DFT results

PBEsol gives MnHg₇S₈ (P4̄m2) (dopants far apart) a net spin magnetisation per cell of 9.926 μB, a highest spin magnetic moment among all atomic sites of 4.048 μB and a pair interaction energy E_int (negative values indicate attraction) of 0.017 eV.
PBEsol predicts that Al on the Ni site (AlNi) in L12 Ni₃Fe (1 of 24 replaced) (remark: doubtful) has a net spin magnetisation per cell of 36.1 μB.
PBEsol+U gives Mn on the Si site (MnSi) (site 2 of 2) in alpha-strontium metasilicate (1 of 6 replaced) a net spin magnetisation per cell of 3 μB and a highest spin magnetic moment among all atomic sites of 2.758 μB.
vdW-DF2 predicts that N substituting for O (site 3 of 4) in Bi2Fe4O9 (Pbam) (1 in 18) (remark: not the ground state; doubtful: the moment doesn't fit the electron count, so bands are partly filled on this k-mesh) has a net spin magnetisation per cell of 22.03 μB and a highest spin magnetic moment among all atomic sites of 3.695 μB.
PBEsol+U predicts that Fe on the Si site (FeSi) in β-yttrium pyrosilicate (C2/m) (1 of 6 replaced) has a net spin magnetisation per cell of 4 μB and a highest spin magnetic moment among all atomic sites of 3.701 μB.
optB88-vdW predicts that Ge on the P site (GeP) (site 2 of 2) in BaH₂SiP₄O₁₄ (P1̄) (1 of 8 replaced) has a net spin magnetisation per cell of 1 μB and a highest spin magnetic moment among all atomic sites of 0.548 μB.
PBEsol gives Cd on the In site (CdIn) (site 2 of 2) in NaScIn₂Cl₆ (R3) (1 of 8 replaced) a net spin magnetisation per cell of 1 μB and a highest spin magnetic moment among all atomic sites of 0.419 μB.
rVV10 gives Cr on the Ta site (CrTa) in HfZrTaS₆ (P3m1) (1 of 4 replaced) (remark: doubtful) a net spin magnetisation per cell of 2.905 μB.